Computed values

r²SCAN-D4//ωB97X-D3(BJ) gives the gas-phase dissociation C5Me5 → C10H14 (SMILES C=C1C(C)=C(C)C(C)=C1C) + H (parent molecule: pentamethylcyclopentadienyl radical) (remark: not checked against measurements) a bond dissociation energy D_0 of 2.32 eV.